{"formula": "TaScP2Cl2", "sg": "P-6m2", "xc": "rev-vdW-DF2", "DOS within ~0.2 eV of E_F [states/eV per atom]": 0.594}
{"formula": "Ni3CoSi8", "sg": "P4/mmm", "xc": "r2SCAN", "DOS within ~0.4 eV of E_F [states/eV per atom]": 0.180}